Calculated properties

crystal, symmetry, case, theory, remark, ⁶⁹Ga principal hyperfine coupling constant (smallest in magnitude) [MHz], ⁶⁹Ga A-tensor eigenvalue of intermediate magnitude [MHz], ⁶⁹Ga principal hyperfine coupling constant (largest in magnitude) [MHz]
hexagonal gallium mononitride, -, "N_Ga defect, charge -1, spin 1/2, about Cs symmetry, nucleus: Ga with 4 N at 1.92 to 1.99 Å, 2.75 Å from the atom with the most spin, mean of 2 alike", HSE06, the isotropic part lacks core polarization, 165, 166, 196
InGaZnO4 (indium gallium zinc oxide), P2/m, "V_In-Hf_In complex, Ga and Zn ordered in rows, charge -1, spin 1/2, on the In site with 6 O at a mean 2.19 Å and the In site with 6 O at a mean 2.19 Å, about C1 symmetry, nucleus: Ga with 5 O at 1.87 to 2.17 Å, 4.8 Å from the atom with the most spin", HSE06, the isotropic part lacks core polarization, -2.71, -3.31, -3.37
beta-gallium sesquioxide, -, "Mn_Ga defect, charge 0, spin 2, on the Ga site with 6 O at a mean 2.00 Å, about C1 symmetry, nucleus: Ga with 6 O at 1.94 to 2.07 Å, 3.06 Å from the atom with the most spin, mean of 2 alike", HSE06, the isotropic part lacks core polarization, 8.47, 8.59, 10.9